| compound | symmetry | functional | density ρ [g/cm3] | formation energy with respect to competing phases [meV per atom] | energy of cohesion [eV atom⁻¹] | total density of states (TDOS) at E_F [per eV per atom] |
|---|---|---|---|---|---|---|
| Al4Au2Ga6Pt3 | I4/mmm | r2SCAN | 9.35 | 4 | 4.30 | 0.34 |
| CuNiTi2 | Pmmn | PBE | 6.47 | 51 | 4.94 | 1.09 |